Simulation summary

According to DFT-PBEsol, Ti2NbB4 (Immm) (remark: doubtful: two programs disagree under PBEsol) has an extinction coefficient at 589 nm of 2.917.
At the DFT (r2SCAN) level, Al4Ta2Zr (I4/mmm) (remark: doubtful: two programs disagree under PBEsol) shows an extinction coefficient at 589 nm of 2.981.
At the mBEEF level, GaIn5As3Sb3 (Pmm2) (+1.5% (100) biaxial strain) (remark: doubtful) shows an extinction coefficient at 589 nm of 1.443.
According to DFT (r2SCAN), ordered Y2Sn0.5Ge0.5Se (P2/m) (remark: doubtful: two programs disagree under PBEsol) has an extinction coefficient at 589 nm of 1.728.
At the TASK level, ordered In0.25Ga0.75P0.25Sb0.75 (Amm2) (+1.5% (100) biaxial strain) (remark: doubtful) shows an extinction coefficient at 589 nm of 0.835.
According to PBE0-1/3, CdLi4N2 (C2/m) (-2.4% (0001) biaxial strain) (remark: doubtful) has an extinction coefficient at 589 nm of 0.000.
At the DFT (r2SCAN) level, Au5Pd4 (C2/m) (remark: doubtful: two programs disagree under PBEsol) shows an extinction coefficient at 589 nm of 3.566 and a refractive index at 193 nm of 1.422.
At the TASK level, HgSr2Ge (Fm-3m) (remark: doubtful) shows an extinction coefficient at 589 nm of 3.873 and an extinction coefficient at 193 nm of 1.622.
According to HSE03, SnCdSSe (P2/m) (remark: doubtful) has an extinction coefficient at 589 nm of 2.009.
According to rev-vdW-DF2, CdPb3Se4 (Amm2) (under an applied pressure of 3 GPa) (remark: doubtful) has an extinction coefficient at 589 nm of 2.429.
According to DFT (r2SCAN), Ga2CoHf6 (P-62m) (under an applied pressure of 16 GPa) (remark: doubtful: two programs disagree under PBEsol) has an extinction coefficient at 589 nm of 2.737 and an extinction coefficient at 193 nm of 2.288.
According to DFT-PBEsol, NiRbO6I (P312) (under an applied pressure of 6 GPa) (remark: doubtful: two programs disagree under PBEsol) has an extinction coefficient at 589 nm of 0.764, a refractive index at 193 nm of 1.107 and an extinction coefficient at 193 nm of 0.421.
According to r²SCAN-L, P4Se2S3 (C2/c) (constrained to the As4Se2S3 lattice) (remark: doubtful) has an extinction coefficient at 589 nm of 0.729.
According to DFT (r2SCAN), tetragonal scheelite bismuth vanadate (remark: doubtful: two programs disagree under PBEsol) has an extinction coefficient at 589 nm of 0.000.
At the hybrid DFT (HSE06) level, Hg3BeS4 (P-43m) (under an applied pressure of 2 GPa) (remark: doubtful: the k-mesh, or the interpolation on it, may be too coarse) shows an extinction coefficient at 589 nm of 0.234.
At the DFT-PBEsol level, SbVO4 (I4_1/a) (remark: doubtful: two programs disagree under PBEsol) shows an extinction coefficient at 589 nm of 0.836.